Formula  System  Theory  Remark  Result
yttrium-doped Hf0.5Zr0.5O2 in the polar Pca2_1 phase, Y on 6.25% of cation sites with compensating V_O on 1.56% of O sites  (111) thin film, in-plane biaxial strain -1%, one Hf15Zr15Y2O63 quasirandom supercell, homogeneous ferroelectric switching along the polar/spacer layer-exchange path  r2SCAN+rVV10  not checked against measurements  switching barrier 49.1 meV per formula unit; energy of the reversed state relative to the start, with the dopants left in place 18.4 meV per formula unit; spontaneous polarization (half the charge switched along c) 51.1 μC/cm²; spontaneous polarization (normal to the film) 30.1 μC/cm²
Pca2₁ HfO2 with Ga on 12.5% and Ta on 12.5% of the cation sites  zero stress, single Hf24Ga4Ta4O64 SQS, lowest-energy unconstrained switching path found, 32 f.u. reversed  PBEsol  not checked against measurements; the saddle is unconfirmed  switching barrier 13.4 meV per formula unit